DFT results

Formula & Case & Functional & Remark & Length of the breaking C-H bond in the transition state [angstrom] & Modulus of the imaginary harmonic frequency of the transition structure on a rigid slab [cm^-1] & Zero-point energy correction to the forward activation energy [eV] \\
\hline
reaction Cu(P(CH3)3)(Cp)* → Cu(cyclo[CCHCHCHCH])(P(CH3)3)* + H* on Al-terminated θ-CuAl2(001) precovered with 16.4 H per nm² & 1.83 nm² of surface per periodic cell & rev-vdW-DF2 & the surface itself rearranges; the layer rearranges into a higher form than its reference, and a lower one may exist; may include a further rebuilding of the surface & 1.61 & 1027 & -0.20 \\